| Crystal | Symmetry | System | Method | Remark | Energy of substitution [eV] |
|---|---|---|---|---|---|
| Mg₂PdGa₃ | P6₃/mmc | point defect Al_Ga, substituted fraction x = 1/18 | optPBE-vdW | doubtful: it includes the strain energy of another functional's geometry | -0.23 |
| SrCa₂WN₄ | Pmn2₁ | point defect Ba_Sr, substituted fraction x = 1/4 | r2SCAN | - | 0.28 |
| Sc₄Ir₇Ge₆ | Im-3m | point defect Si_Ge, substituted fraction x = 1/12 | MS-B86bl | doubtful: it includes the strain energy of another functional's geometry | -0.40 |
| Be₃ZnTe₄ | P-43m | point defect Sb_Te, substituted fraction x = 1/32 | PET-OMAD-S (machine-learned potential) | - | 1.38 |
| graphite (C) | P6₃/mmc | point defect Zn_C (site 1 of 2), substituted fraction x = 1/48 | PET-OMat-S (machine-learned potential) | doubtful: it includes the strain energy of another functional's geometry | 9.11 |
| LaTlI | - | Sr substituting for La in a sheet, 1 in 8 | PET-OMat-S+D3(BJ) (machine-learned potential) | - | -0.14 |
| SrLaGa2 | P-1 | Cd substituting for Ga (8-fold site), 1 in 16 | PBEsol | - | 0.64 |
| Sr₂MnGe₂O₇ | P-42₁m | point defect P_O (site 2 of 3), substituted fraction x = 1/28 | r2SCAN+rVV10 | doubtful: it includes the strain energy of another functional's geometry | 4.74 |
| Ba2SnTiO6 | Fm-3m | Sc substituting for Ti, 1 in 4 | PBEsol | - | 1.29 |
| La₂H₂Cl₃I | P3m1 | point defect S_Cl (site 2 of 3), substituted fraction x = 1/12 | r2SCAN+D4 | - | 3.15 |
| NbI5 | P21/c | Se substituting for I (site 2 of 5), 1 in 20 | rVV10 | - | 1.23 |
| ZrGeO4 | I41/a | Re substituting for Ge, 1 in 8 | HSE06 | doubtful: it includes the strain energy of another functional's geometry | 3.03 |
| Sr₂Bi₂O₂Se₃ | C2/m | point defect As_Se (10-fold site), substituted fraction x = 1/9 | PBEsol+D3 | doubtful: it includes the strain energy of another functional's geometry | 1.95 |
| Ge9Si7 | P3m1 | In substituting for Ge (site 6 of 9), 1 in 27 | PET-OMat-S (machine-learned potential) | - | 0.97 |
| CaRh4As3 | P4/mmm | Ge substituting for As (8-fold site), 1 in 12 | SCAN+rVV10 | doubtful: it includes the strain energy of another functional's geometry | -0.33 |
| HfZrCN | P3m1 | point defect Cl_N (site 1 of 3), substituted fraction x = 1/9 | MACE-MPA-0 (machine-learned potential) | - | 3.59 |
| AuCu₂Zn | Pmmm | point defect Co_Cu, substituted fraction x = 1/16 | MACE-MPA-0 (machine-learned potential) | - | 0.64 |
| InSnBr3 | R3c | Mn substituting for In, 1 in 6 | PBEsol | - | 1.61 |
| Mg₉Si₅ | P6₃/m | point defect Bi_Si (site 3 of 3), substituted fraction x = 1/10 | SevenNet-l3i5 (machine-learned potential) | - | -0.01 |
| NbMn₄In | F-43m | point defect Ge_In, substituted fraction x = 1/4 | PBEsol | - | -0.23 |
| La₄InCl₅ | P-1 | point defect S_Cl (site 2 of 3), substituted fraction x = 1/20 | HSE06 | - | -0.94 |
| Li₂Cu₂TeO₆ | C2/m | point defect Na_Li, substituted fraction x = 1/8 | r2SCAN | - | 0.51 |
| Mg₃Cd₂Zn₃Se₈ | Pm | point defect Ga_Zn (site 2 of 3), substituted fraction x = 1/6 | PBEsol | - | 1.01 |
| Ta₂WMo₃N₄ | P4mm | point defect C_N (site 2 of 4), substituted fraction x = 1/16 | r2SCAN+rVV10 | - | 1.21 |
| CrTi2NbN4 | P2/m | Hf substituting for Nb, 1 in 4 | PET-OMat-S (machine-learned potential) | - | -1.79 |
| TaRu₃Al₂ | P4/mmm | point defect Hf_Ta, substituted fraction x = 1/4 | r2SCAN | doubtful | -0.15 |
| SrCa2ZnO4 | Cmcm | Hg substituting for Zn, 1 in 4 | HSE06 | - | 3.37 |
| TaV₃Mo₄ | Pmmm | point defect W_V (site 1 of 2), substituted fraction x = 1/12 | PET-OMat-S (machine-learned potential) | - | 0.00 |
| A15 Nb₃Sn | Pm-3n | point defect Mo_Sn, substituted fraction x = 1/8 | MACE-MPA-0 (machine-learned potential) | - | 0.65 |
| BaSrSn₂Se₄ | P2/m | point defect Bi_Se (next to 1 Ba, 3 Sn and 2 Sr), substituted fraction x = 1/16 | r2SCAN | doubtful: it includes the strain energy of another functional's geometry | 2.48 |
| CsLi₂BiBr₆ | R-3 | point defect Na_Li, substituted fraction x = 1/6 | PBEsol | - | 0.04 |
| Ca₃Ir₂Ga | R-3c | point defect Ge_Ga, substituted fraction x = 1/4 | PET-OMAD-S (machine-learned potential) | - | -0.41 |